At the optB88-vdW level, TaWCrC (space group P-3m1) (+1.2% uniaxial strain along [0001]) shows a density of states within about 0.2 eV of the Fermi level of 0.860 states/eV per atom, an energy relative to the unstrained cell of 2.078 meV/atom and a uniaxial stress, positive in tension of 4.055 GPa.

According to LDA+SOC, Cr2VWMn4 (space group R-3m) (+1.5% biaxial strain in the (0001) plane) has a density of states within about 0.2 eV of the Fermi level of 1.417 states/eV per atom.